DFT results

Ag₂Au₃Pt₂ (space group C2/m) by HSE06 hybrid DFT (remark: doubtful: it includes the strain energy of another functional's geometry) → heat of formation -0.04 eV per atom
CoSi (cobalt monosilicide) (space group Pnma) by r2SCAN meta-GGA → volume per atom 11.4 Å^3/atom
(0001) Co₂Fe₅ surface (space group R3̄m), 11.3 Å film by vdW-DF2 → DOS near EF (about ±0.2 eV) 1.090 states/eV per atom, DOS spin polarization near EF -18.40 %, largest local spin magnetic moment μ_spin 2.692 μB
(110) IrYCa surface (space group F4̄3m), 11.9 Å film by vdW-DF-cx (remark: doubtful: it includes the strain energy of another functional's geometry) → surface energy per unit area 1.19 J/m2
Ga₂In₂SrBa₃O₁₀ (space group P1) by r2SCAN meta-GGA (remark: doubtful: it includes the strain energy of another functional's geometry) → energy relative to the composition-weighted average of Ba₂InGaO₅ and Sr₂InGaO₅ in their Ima2 forms 4.821 meV per atom
(100) GaRhSr surface (space group P4/nmm), 17.4 Å film by optB88-vdW → DOS near EF (about ±0.2 eV) 0.496 states/eV per atom
CaZrGe2O7 (space group C2) by WC → conduction-band effective mass 0.50 m_e
(010) MoNb₁₁ surface (space group Cmmm), 13.8 Å film by r2SCAN+D3(BJ)-ATM → surface energy per unit area 2.52 J/m2
(010) GaAu₅Sc₆ surface (space group Cmmm), 7.1 Å film by HISS (remark: doubtful) → DOS near EF (about ±0.2 eV) 0.483 states/eV per atom
GaAlAsSb (space group P3m1), Bi substituting for Sb (next to 4 Ga), 1 in 9 by HSE06 hybrid DFT (remark: doubtful) → calculated widest DOS gap near the Fermi level EF 0.249 eV
Ni₄Pt₃Fe₂ (space group C2/m) by PET-OMat-S (machine-learned potential) → Debye temperature from elastic constants 345.7 K
HgZn2Se2Te (space group P3m1), (11-20) surface, 8.4 Å film by HISS → IP 6.25 eV
ZrMg, (001) slab, about 10 Å thick ({100} on the underlying cubic axes), with Cd for the outermost Mg by r2SCAN meta-GGA → DOS near EF (about ±0.2 eV) 1.134 states/eV per atom
In₂ZnPdPt₂Hf₃ (space group Cm), neutral native Zn interstitial (Znᵢ), 27-atom cell by vdW-DF2 → DOS near EF (about ±0.4 eV) 0.434 states/eV per atom
(112̄0) Sc₂LaNO₂ surface (space group P3̄m1), 9.7 Å film by DFT (PBEsol) → electron work function 2.54 eV
Bi₂ZnSrCa (space group Cmc2₁) by r2SCAN meta-GGA (remark: doubtful: the gap is so narrow that the bands may be inverted) → harmonic average of the effective mass of holes over crystal directions 0.068 m_e
Cd2HgS3 (space group P63mc), neutral S-on-Hg antisite, 36-atom cell, from the pure elements by HSE06 hybrid DFT (remark: doubtful: it includes the strain energy of another functional's geometry) → formation energy E_f 2.32 eV
GaPdY₂ (space group Fm3̄m) by DFT (PBEsol) → heat of formation -0.73 eV per atom
NbHfVC₃ (space group P3m1) by r2SCAN meta-GGA → DOS near EF (about ±0.4 eV) 0.316 states/eV per atom
(112̄0) Nb₂CN surface (space group P3m1), 6.2 Å film by HISS (remark: doubtful: it includes the strain energy of another functional's geometry) → surface energy per unit area 2.77 J/m2
GaY₃O (space group Cmcm) by r2SCAN meta-GGA → calculated electronic band gap 0.00 eV
low-cristobalite AlPO4 (space group C2221) by HSE06@PBE → calculated smallest valence-to-conduction band gap at the same k-point 7.491 eV
Nb₃Ti₂N₅ (space group I4/mmm) by r2SCAN meta-GGA → DOS near EF (about ±0.2 eV) 0.421 states/eV per atom
Pb3SeTe2 (space group Immm), (001) surface, 13.4 Å film by DFT (PBEsol) → calculated smallest valence-to-conduction band gap at the same k-point 0.417 eV
ZnAg₃Sr₂ (space group Fmmm) by SOGGA → DOS near EF (about ±0.4 eV) 0.511 states/eV per atom
ScGaN2 (space group R-3m), (10-10) surface, 3.6 Å film by GAM (remark: doubtful: it includes the strain energy of another functional's geometry) → surface energy per unit area 1.28 J/m2
(0001) Zn₂Co₃Nb₂ surface (space group R3̄m), 6.3 Å film by PBEsol+DMFT → calculated electronic band gap 0.00 eV
Fe3Co2Pt (space group P-3m1), (10-10) surface, 10.5 Å film by EAM (force field) → surface energy per unit area 2.28 J/m2
WCrB2 (space group I41md) by MGGAC → DOS near EF (about ±0.2 eV) 0.399 states/eV per atom
Ni₂CoRuFe₃ (space group Amm2) by DFT (PBEsol) → heat of formation 0.12 eV per atom
Al₈Ag₃Y₃ (space group C2/m) by HSE06 hybrid DFT → DOS near EF (about ±0.4 eV) 0.284 states/eV per atom
(100) Cu₂GdSi₂ surface (space group I4/mmm), 7.9 Å film by DFT (PBEsol) → magnetization M 1.43 μB/atom